First-principles data

dissociation step *CCO → *CO + *C on the (100) facet of Ir; rev-vdW-DF2 (remark: not checked against measurements); reaction energy relative to isolated adsorbed species, without coadsorbate interactions: -0.96 eV
the reaction Al(C2H5)F2* → Al(C2H5)F* + F* on Al-terminated Ni2Al3(10-11); rev-vdW-DF2 (remark: this method puts whole depositions too far uphill); reaction energy relative to isolated adsorbed species, without coadsorbate interactions: 0.38 eV
reaction Ni(CH3NC(CH3)NCH2)* → Ni* + CH3NC(CH3)NCH2* on Ni/Si-terminated NiSi(010) (axes b < a < c); RPBE//rev-vdW-DF2 (remark: this method puts whole depositions too far uphill); reaction energy relative to isolated adsorbed species, without coadsorbate interactions: 0.06 eV
(110) surface of tantalum carrying 0.8 F per nm² on the terrace, etch step *TaF3 + *F → TaF4(g) (the Ta is an adatom, and takes F from the terrace), 1.23 nm^2 surface supercell; r2SCAN+rVV10 (remark: not checked against measurements; its electronic state is in doubt); energy change of the surface reaction up to the adsorbed products, without desorption: -0.25 eV
hydrogenated amorphous silicon carbonitride (SiCN:H) with 21% H (modelled as Si46N32C26H28), reaction Si-C + H2 → Si-H + H-C of one molecule with one Si-C bond, at one 1.96 Å bond picked as typical, with the attacked Si bonded to 3 N and 1 C, and the leaving C to 4 Si at angles of 111°, 122° and 127° to the bond; r2SCAN on r2SCAN+rVV10 geometries (remark: the same calculation in r2SCAN+rVV10 missed its lab check on reaction energies; the glass is a bond-switching model; this glass's gap and easiest reactions may be those of defects); product-state energy with the free molecule plus empty glass as the zero of energy (negative = more stable): 1.12 eV
the reaction SiBr3N(CH3)2* → N(CH3)2* + SiBr3* on Si-terminated ZrSi2(021) (axes c < a < b); r2SCAN+rVV10//rev-vdW-DF2 (remark: not checked against measurements); reaction energy relative to isolated adsorbed species, without coadsorbate interactions: -1.47 eV
reaction WO2Cl2* + Si* → WO2Cl* + SiCl* on Si-terminated tetragonal WSi2(112) precovered with 12.9 O per nm², cell cross-section 1.24 nm^2; r2SCAN+rVV10//rev-vdW-DF2 (remark: this method puts whole depositions too far uphill; the surface itself rearranges; an adsorbed state may be short-lived; it may split as it lands; the layer rearranges into a higher form than its reference, and a lower one may exist; may include a further rebuilding of the surface); reaction energy relative to isolated adsorbed species, without coadsorbate interactions: -1.49 eV
GaN(000-1) with co-adsorbed H on surrounding sites, reaction C2H5* + H* → C2H6(g) (recombinative desorption) at two neighbouring top atoms (N-C2H5 and N-H), θ(H) = 3/4, in-plane cell area 1.05 nm²; RPBE//r2SCAN+rVV10 (remark: not checked against measurements; its electronic state is in doubt); pre-desorption reaction energy (to adsorbed products): 3.18 eV; desorption energy of the gas-phase product: -0.14 eV
α-AlF3(01-12) at its sixfold site, ligand transfer F* + TiCl4 → Cl* + TiFCl3, which hands Cl to a top Al atom (originally bonded to 6 F; already with 2 Cl in place of as many F), 1.92 nm² cell; ωB97M-V//r2SCAN+rVV10 (remark: not checked against measurements; the ligand ends on another atom); net reaction energy including product desorption, relative to the separated reactants: 0.08 eV
As2Se3 in non-crystalline form, reaction Se-Se + H2O → Se-OH + H-Se of one molecule with one Se-Se bond, one bond, 2.36 Å, low-TS site, attacked Se: 1 Se, 1 As, leaving Se: 1 Se, 1 As, at 99° to the bond; PBE0-D3(BJ) on r2SCAN+rVV10 geometries (remark: the same calculation in r2SCAN+rVV10 missed its lab check on reaction energies; a learned potential made the glass); product-state energy with the free molecule plus empty glass as the zero of energy (negative = more stable): 1.02 eV
WO3 in non-crystalline form, reaction W-O + H2O → W-OH + H-O of one molecule with one W-O bond, avg. over 3 typical bond sites; rev-vdW-DF2 on r2SCAN+rVV10 geometries (remark: the same calculation in r2SCAN+rVV10 missed its lab check on reaction energies; a learned potential made the glass; its cells are open ones, with large voids; the search is unsure in glasses with a metal; at some sites the attacked bond doesn't fully break); product-state energy with the free molecule plus empty glass as the zero of energy (negative = more stable): 0.07 eV
β-Si3N4(0001) (NH2: 6.0 nm⁻², NH: 6.0 nm⁻²), etch step (*N)2(*NH)Si(OH) + HCl(g) → (*N)2(*NH)SiCl + H2O(g) (HCl replacing OH), supercell cross-section 1.50 nm²; rev-vdW-DF2//r2SCAN+rVV10 (remark: not checked against measurements); energy of the separated products relative to the separated reactants: 0.27 eV; energy of reaction from infinitely separated reactants to surface-bound products prior to desorption: -0.14 eV; desorption energy E_des of the volatile product: 0.41 eV
O2(ads) → 2 O(ads) on the Rh(211) surface with a preadsorbed MeCp coverage of 1.7 nm⁻², cell cross-section 1.78 nm^2; RPBE//rev-vdW-DF2 (remark: not checked against measurements; the layer rearranges into a lower form than its reference; it may split as it lands; the layer has a lower arrangement that the search missed); reaction energy relative to isolated adsorbed species, without coadsorbate interactions: -2.14 eV
Al(CH3CH(CH2)CH3)2(EtCp)_ads → Al(CH3CH(CH2)CH3)(EtCp)_ads + CH3CH(CH2)CH3_ads on the Al-terminated NiAl (100) surface; optB88-vdW//rev-vdW-DF2 (remark: this method puts whole depositions too far uphill; a bond is so stretched that an adsorbate may be little more than its pieces; an adsorbate's ring lies on the surface, and has nearly left its metal); reaction energy relative to isolated adsorbed species, without coadsorbate interactions: -0.57 eV
monoclinic HfO2(-111) hydroxylated to 2.3 terminal OH/nm² and 2.3 bridging OH/nm², reaction O-H* + O-WF5* → (O)2WF4* + HF (later ligand exchange; following O-H* + WF6 → O-WF5* + HF; the grafted W is bonded to two O of the surface), slab area 1.31 nm² per cell; r2SCAN+rVV10 (remark: not checked against measurements); energy of reaction including desorption of the gaseous product: 2.09 eV; energy of reaction to the adsorbed products, without desorption: 1.38 eV; E_des of the gas-phase product: 0.70 eV
FSG dielectric (SiOF) with [F] = 7 at.% (Si36F8O68), reaction Si-O + HBr → Si-Br + H-O of one molecule with one Si-O bond, single site selected for low E_TS, d(Si–O) = 1.62 Å, θ(Si–O–Si) = 133°, attacked Si bonded to 1 F + 3 O, leaving O to 2 Si; rev-vdW-DF2 on r2SCAN+rVV10 geometries (remark: the same calculation in r2SCAN+rVV10 missed its lab check on reaction energies; the glass is a bond-switching model); product-state energy with the free molecule plus empty glass as the zero of energy (negative = more stable): 0.20 eV